PBEsol predicts that the (100) face of orthorhombic PdRb2SSe (Cmc21) (7.4 Å thick film) has a surface energy γ of 0.63 J/m^2.
r2SCAN predicts that the (110) face of cubic Mg-Y-Au-Cu compound MgYAuCu (F-43m) (4.7 Å thick film) has a work function of 3.21 eV.
HSE06 predicts that TiNb7Al4C4 (P3m1) has a density of states N(E) averaged over approximately E_F ± 0.4 eV of 0.305 states/eV per atom.
PBEsol predicts that monoclinic Pd-Au-Zn compound Pd8AuZn2 (C2/m) has a lowest ω_opt(Γ) (< 0 if imaginary) of 83.05 cm-1.
SevenNet-l3i5 (machine-learned potential) predicts that hexagonal Mg-Y-Ag-Zn compound Mg3Y3AgZn2 (P-62m) (remark: doubtful: it relaxed to a cell whose proportions differ from the given one's by over 8%) has a bulk modulus B of 55 GPa.
LDA predicts that the (101) face of tetragonal Sn4SbAs2 (I-42m) (15.7 Å thick film) (remark: doubtful: it includes the strain energy of another functional's geometry) has a surface energy γ of 0.64 J/m^2.
PBEsol predicts that As substituting for S (next to 1 Sb) in triclinic Cu2Ba3Rb2Sb2S10 (P-1) (1 in every 20 substituted) (remark: doubtful) has a calculated maximum bandgap in the neighbourhood of the Fermi energy of 0.716 eV.
PBEsol predicts that a film with its surfaces parallel to the (100) planes of scandium aluminum germanide ScAlGe (thickness t ≈ 8 Å (ordered-cell indices)) has a density of states N(E) averaged over approximately E_F ± 0.2 eV of 0.521 states/eV per atom.
r2SCAN predicts that the (010) face of monoclinic cesium magnesium indium arsenide CsMgInAs2 (C2/m) (6.6 Å thick film) has a work function of 3.72 eV.
r2SCAN gives tetragonal tin indium oxide SnInO4 (I-4m2) a density of states N(E) averaged over approximately E_F ± 0.4 eV of 1.012 states/eV per atom.
PBEsol gives the (010) face of orthorhombic vanadium carbide V3C2 (Cmcm) (13.9 Å thick film) a work function of 4.65 eV.
r2SCAN gives a neutral In monovacancy in rhombohedral indium bismuth telluride In2BiTe (R-3m) (periodic cell with 28 atoms) a mean radial shift ⟨Δr⟩ of the defect's first neighbours (negative if inward) of -0.210 Å and a largest host-atom relaxation distance of 0.506 Å.
r2SCAN predicts that a neutral Tl monovacancy (12-fold site) in tetragonal Tl5Te2Br (I4/mcm) (periodic cell with 32 atoms) has a mean radial shift ⟨Δr⟩ of the defect's first neighbours (negative if inward) of -0.033 Å and a largest host-atom relaxation distance of 0.162 Å.
MACE-MPA-0 (machine-learned potential) predicts that the (0001) surface of Mn (P63/mmc) (9.9 Å film) has a surface energy γ of 2.28 J/m^2.
r2SCAN gives Sb substituting for Sn in cubic Cu-Sn-Bi compound CuSnBi (F-43m) (1 in every 8 substituted) a cell length a of 6.635 Å, an average nearest-neighbor distance at the 4-coordinate dopant site of 2.843 Å and a lattice volume change on a per-atom basis of 0.328 %.
HSE06+D3(BJ) predicts that Br substituting for Se (next to 2 Ta and 1 Zr) in Zr2TaSe6 (P-1) (1 in 24) has a density of states N(E) averaged over approximately E_F ± 0.4 eV of 0.242 states/eV per atom.
SOGGA gives a neutral Al monovacancy (site 2 of 6) in monoclinic Al3N2P (Cm) (periodic cell with 36 atoms) a calculated maximum bandgap in the neighbourhood of the Fermi energy of 0.296 eV and a calculated occupied-unoccupied gap of 0.000 eV.
r2SCAN+rVV10 gives the (11-20) face of trigonal zinc hafnium nitride ZnHfN2 (P3m1) (6.5 Å thick film) an ionisation energy of 4.62 eV.
r2SCAN gives the (001) face of orthorhombic uranium technetium carbide UTcC2 (Pnma) (16.4 Å thick film) a density of states N(E) averaged over approximately E_F ± 0.2 eV of 1.288 states/eV per atom.
HSE06 predicts that a neutral H interstitial in tetragonal Be-W compound Be12W (I4/mmm) (periodic cell with 52 atoms) has a density of states N(E) averaged over approximately E_F ± 0.4 eV of 0.132 states/eV per atom.
HSE06 gives the (100) surface of Fe2Ir5Ni2 (C2/m) (10.5 Å film) (remark: not the ground state) a calculated electronic band gap of 0.00 eV.
PBEsol predicts that monoclinic calcium platinum palladium boride Ca3Pt6PdB2 (C2/m) has a density of states N(E) averaged over approximately E_F ± 0.4 eV of 0.267 states/eV per atom.
PBEsol gives monoclinic Sc4Fe2Si3Ge (Cm) a calculated electronic band gap of 0.00 eV.
r2SCAN gives Sn substituting for Ge in FeGaGe (Fddd) (6.25% Sn) a density of states N(E) averaged over approximately E_F ± 0.4 eV of 0.441 states/eV per atom, a spin polarisation in the vicinity of the Fermi level of -13.81 %, a total magnetic moment per cell of 24.3 μ_B and a maximum atom-resolved spin moment of 1.859 μ_B.
r2SCAN gives As substituting for Ge in Sr2Au4Al3Ge (P-4m2) (1 in 4) a cell length a of 4.520 Å, a c-axis length of 10.46 Å, an average nearest-neighbor distance at the 4-coordinate dopant site of 2.723 Å and a lattice volume change on a per-atom basis of 0.358 %.
r2SCAN+rVV10 predicts that Y substituting for Sc in a sheet of Sc2Se3 (1 in 14) has an ionisation energy of 6.71 eV.
r2SCAN+D3(BJ) predicts that the (100) face of orthorhombic mercury zinc oxide Hg2ZnO3 (Cmc21) (10.5 Å thick film) has a surface energy γ of 0.71 J/m^2.
r2SCAN+SOC predicts that a neutral Nb monovacancy (next to 4 Ge, 2 Nb, 4 Si and 2 Ti) in monoclinic Nb4Ti4Si5Ge3 (Pm) (32-atom host supercell, chemical potentials taken from the elemental phases) (remark: doubtful: it includes the strain energy of another functional's geometry) has an E_f of 1.68 eV.
MS-B86bl gives the (10-11) face of rhombohedral strontium phosphide Sr2P (R-3m) (11.2 Å thick film) a work function of 2.02 eV.
HSE06 gives Cl substituting for Se (site 2 of 5) in Cd3Zn3Se5Te (P3m1) (1 in 15) (remark: doubtful: it includes the strain energy of another functional's geometry) a ΔE_sub of 1.20 eV.
LDA gives Ti2AlN (P63/mmc) a density of states N(E) averaged over approximately E_F ± 0.4 eV of 0.455 states/eV per atom.
r2SCAN+D3(BJ) predicts that Sb2SSe2 (R-3m) has a ΔH_f of -0.30 eV/atom.